| crystal | space group | functional | formation enthalpy [eV/atom] | observed |
|---|---|---|---|---|
| PrNi3Ge2 | P6/mmm | r2SCAN | -0.5 | - |
| Cr3Pd13 | Amm2 | r2SCAN | -0.1 | - |
| iridium copper boride (Ir4Cu2B3) | Amm2, #38 | r2SCAN | -0.2 | - |
| AlSiCN | P3m1, #156 | HSE06 | -0.4 | - |
| wolframite InNbO4 | - | r2SCAN | -2.5 | - |
| intermetallic BaNiIr2 | R3m, #160 | r2SCAN | -0.2 | - |
| Sc2GeSe4 | Fd-3m, #227 | r²SCAN+rVV10 | -1.4 | - |
| indium molybdenum telluride (InMo3Te3) | P63/m, #176 | r2SCAN | -0.3 | - |
| P4S4 | P21/c | r²SCAN+rVV10 | -0.2 | P4S4 (phase not stated): formation enthalpy -170.5 kJ/mol, or -0.2209 eV/atom (298 K) |
| intermetallic K3Ir2Zn7 | I4/mmm, #139 | r²SCAN+rVV10 | 0.0 | - |
| Ti2ReRu | Fm-3m | r2SCAN | -0.6 | - |
| double perovskite Sr2MgWO6 | I4/m, #87 | r2SCAN | -3.0 | - |